DFT results

DFT-LDA run on trigonal SnGe2 (space group P3m1, No. 156) finished: formation energy = 0.06 eV per atom
r²SCAN run on tetragonal Mo4Nb (space group I4/mmm, No. 139) (remark: doubtful: it includes the strain energy of another functional's geometry) finished: formation energy = 0.30 eV per atom
DFT-LDA run on tetragonal Au5HI4 (space group I4/mmm, No. 139) (remark: doubtful: it includes the strain energy of another functional's geometry) finished: formation energy = -0.07 eV per atom
r²SCAN run on rhombohedral Zn3Hg2S2Se3 (space group R3m, No. 160) (remark: doubtful: it includes the strain energy of another functional's geometry) finished: formation energy = -0.58 eV per atom